Computed values

Within vdW-DF3-opt1, Mo3Si4Ge2 (C2, No. 5) is found to have a formation energy of -0.32 eV per atom.

As_S (next to 1 Cu and 3 Sc) in CuSc4YS8 (R3m, No. 160) (1-in-16 replacement) was studied in DFT-r2SCAN, where its lattice constant a equals 7.502 Å, its lattice constant c equals 18.96 Å, its mean distance from the doped site to its 4 nearest neighbours equals 2.629 Å and its change in volume per atom equals 0.726 %.

The (11-20) surface of Pt3NiAl5 (P3m1) (8.3 Å film) was studied in DFT-r2SCAN, where its work function equals 4.63 eV.

Te_Ca in cubic CaF2 (1-in-8 replacement) was studied in r2SCAN+rVV10, where its substitution energy equals 10.36 eV.

CuAuBa2As2(11-20) surface (P-6m2, No. 187) (d_slab = 11.0 Å) was studied in vdW-DF-C09, where its ionization energy equals 3.11 eV.

Pb_Pt in PtCoWTi (Pmmm, No. 47) (1-in-8 replacement) was studied in DFT-r2SCAN, where its lattice constant a equals 3.677 Å, its lattice constant b equals 3.916 Å, its lattice constant c equals 3.949 Å, its mean distance from the doped site to its 12 nearest neighbours equals 2.794 Å and its change in volume per atom equals 1.600 %.

Within DFT-PBEsol, NdP5 (P2_1/m, No. 11) (remark: doubtful: this method may have relaxed the cell to another structure than the given one) is found to have a lattice constant a of 4.522 Å, a lattice constant c of 5.511 Å, a density of 4.442 g/cm³, a mean distance to the nearest neighbour of 2.307 Å and a β of the conventional cell of 109.6 °.

A (100) slab of Ni5Pd2Co2 (approximately 10 Å thick, indexed in the ordered unit cell, with Mn on the outermost Co sites) was studied in DFT-PBEsol, where its calculated band gap equals 0.00 eV.

Within r2SCAN+rVV10, Ni_Pd (14-fold site) in In3Pd4Mg2 (P-3m1, No. 164) (1-in-16 replacement) is found to have a substitution energy of 1.02 eV.

Within DFT-HSE06, Ge6SiC (P1, No. 1) is found to have a density of states within about 0.4 eV of the Fermi level of 0.060 states/eV per atom.

Within DFT-HSE06, NiFr2Cl6 (Fm-3m, No. 225) is found to have a calculated band gap of 2.14 eV.

Within vdW-DF-C09, PtNi4 (I4/m) is found to have a density of states within about 0.4 eV of the Fermi level of 1.531 states/eV per atom, a spin polarisation near the Fermi level of -54.23 % and a largest spin moment on one atom of 0.639 μB.

The (100) surface of YHOSe (P21/m) (10.3 Å film) was studied in SevenNet-l3i5+D3(BJ) (machine-learned potential), where its surface energy equals 0.62 J/m².

Within DFT-HSE06, the (110) surface of LaCu2F6 (C2/m) (3.7 Å film) is found to have a largest spin moment on one atom of 0.434 μB.

Within DFT-PBEsol, AlAuS2(110) surface (P2/c, No. 13) (d_slab = 12.6 Å) is found to have an electron affinity of 5.09 eV.

Within DFT-r2SCAN, Be substituting for Cr in Cr2GaC MAX phase (P63/mmc) (1 in 16) (remark: doubtful) is found to have a substitution energy of -1.55 eV.